monoclinic ordered Rb0.5Na0.5O3 (C2/m) by r2SCAN meta-GGA → mean density of states in a window of roughly ±0.2 eV centred on EF 1.509 states/eV per atom